Computed values

CdZn2S2Se [I-4m2], at 1 GPa by HSEsol → calculated smallest direct gap 2.334 eV